Formula; Symmetry; System; Functional; Calculated bandgap [eV]
MgPtAgGa; F-43m; (110) slab, 4.5 Å slab; DFT-HSE06; 0.00
Nb4B2SnGe; P-6m2; (11-20) slab, 6.5 Å slab; DFT-HSE06; 0.00
YTi2Al4; I4/mmm; (100) slab, 3.4 Å slab; DFT-r2SCAN; 0.00
GeBiTe3; P-31m; sheet, 1 layer; evGW0@r2SCAN; 2.30